Calculated properties

compound, symmetry, case, theory, calculated band gap [eV], expt.
MoB, I41/amd, at 2 GPa, PBEsol+DMFT, 0.0, "MoB (α, I41/amd) at ambient pressure: band gap 0 eV (metallic, no gap)"
strontium tin nickel fluoride SrSn2NiF8, P2/m, on the lattice of SrCo2NiF8, hybrid DFT (HSE06), 2.6, -
CoCu2In3, P-3m1, -, DFT (LDA), 0.0, -
C6H6N2O4S, Cc, -, HSE06+D3, 3.9, -
lithium tantalum niobium oxide Li2TaNbO6, Imm2, -, DD-r²SCANH, 4.9, -
Hf3NiCo2 intermetallic, P-3m1, -, DFT (r2SCAN), 0.0, -
uranium ruthenium boride URuB4, Cmmm, +1% uniaxial strain along [001], DFT (r2SCAN), 0.0, -
PtCo4Ni3 intermetallic, Pmm2, -1% biaxial strain in the (010) plane, hybrid DFT (HSE06), 0.0, -